DFT results

Ca2Zn3Si (R-3m) was studied in MACE-MPA-0 (machine-learned potential) (remark: without LO-TO splitting), where its highest-frequency Γ mode without LO–TO splitting equals 223 cm-1.

Y4TeSe3At4 (Cm) was studied in optB86b-vdW, where its theoretical band gap equals 1.7 eV.

In4Bi3Sb (P-43m) was studied in hybrid DFT (HSE06), where its theoretical band gap equals 0.0 eV.

Nb2CSe2 (R-3m) was studied in HSE06+D3(BJ) (remark: without LO-TO splitting), where its highest-frequency Γ mode without LO–TO splitting equals 610 cm-1.

Sr2PbGeO4 (Pmm2) was studied in DFT (r2SCAN), where its total (electronic + ionic) dielectric constant equals 8.

CsRbSe (F-43m) was studied in hybrid DFT (HSE06) (remark: doubtful), where its harmonic average of the effective mass of holes over crystal directions equals 2.224 m_0.

Within r2SCAN+D4, SrInGaSe4 (I222) is found to have an ε_∞ (isotropic average) of 5.993 and a long-wavelength index of refraction (isotropic average) of 2.448.

Rh5Al3 (Cmmm) was studied in hybrid DFT (HSE06), where its enthalpy of formation equals -1.0 eV atom⁻¹.

Within SOGGA, Co5SbTe2 (I4/mmm) (remark: doubtful: it includes the strain energy of another functional's geometry) is found to have an enthalpy of formation of 0.0 eV atom⁻¹.

Ir7Al (Fm-3m) was studied in optB86b-vdW, where its cell volume per atom equals 14 Å^3/atom.

Within r2SCAN+rVV10, PbBrI (P21/m) is found to have a lattice parameter a of 7.367 Å, a b-axis length of 4.481 Å, a unit-cell edge length c of 7.753 Å, a crystal density of 5.802 g/cm³, a nearest-neighbor distance averaged over all atoms of 3.105 Å and a mean I–neighbor distance (3 nearest neighbors) of 3.223 Å.

Ag5Al (P4/mmm) (external pressure of 6 GPa) was studied in WC, where its density of electronic states g(E) within roughly 0.2 eV on either side of the Fermi level equals 0.283 states/eV per atom.

Within DFT (r2SCAN), TiTaAlC (P63mc) is found to have an enthalpy of formation of -0.8 eV atom⁻¹.

Within DFT-PBEsol, Mg8Cu2AlZn (P422) (-1% uniaxial strain along [001]) is found to have a minimum optical phonon frequency ω_min at the Γ point (imaginary modes negative) of 98.65 cm-1.

Within DFT-PBEsol, RhGe2 (Fm-3m) is found to have a bulk modulus of 140 GPa.

Within optPBE-vdW, Mg2LuAg (F-43m) is found to have a bulk modulus of 53 GPa.

silver(II) sulphate (P-1) (+3% biaxial (010) strain at constant perpendicular cell length) was studied in WC, where its density of electronic states g(E) within roughly 0.4 eV on either side of the Fermi level equals 0.330 states/eV per atom, its E(ε) − E(0) equals 4.693 meV per atom and its mean in-plane stress σ_∥ (positive = tensile) equals 1.740 GPa.

YSc2In3Se6 (C2/m) was studied in SevenNet-0 (machine-learned potential), where its enthalpy of formation equals -1.2 eV atom⁻¹.

diboron triselenide (Cmc21) was studied in DFT-PBEsol, where its minimum optical phonon frequency ω_min at the Γ point (imaginary modes negative) equals 92.25 cm-1, its ε_∞ (isotropic average) equals 8.902 and its long-wavelength index of refraction (isotropic average) equals 2.984.

CuIn3Sb2S2 (P-4m2) was studied in SevenNet-l3i5 (machine-learned potential), where its enthalpy of formation equals -0.3 eV atom⁻¹.

Within Stillinger-Weber (force field), Cd4S2SeTe (Amm2) is found to have a bulk modulus of 54 GPa.

Within DFT (LDA), L12 TiCo3 (-2.4% isotropic strain within the (110) plane) (remark: doubtful: the cells may be in different spin or electronic states, so their differences needn't come from the stated change) is found to have a density of electronic states g(E) within roughly 0.2 eV on either side of the Fermi level of 1.443 states/eV per atom, an average Fermi velocity of 2.306 10⁵ m/s and a spin polarization near the Fermi level of -12.99 %.

Within DFT (r2SCAN), CaTiCu2Ge (I-4m2) is found to have a crystal density of 5.449 g/cm³, a nearest-neighbor distance averaged over all atoms of 2.614 Å, a lattice parameter a of 3.872 Å, a unit-cell edge length c of 11.69 Å and an average of the 5 shortest interatomic distances from the Cu site of 2.549 Å.

Within r2SCAN-L, CdI2-type SiS2 (P-3m1) (+2.4% shear strain between [11-20] and [0001]) is found to have a theoretical E_g^dir of 2.164 eV.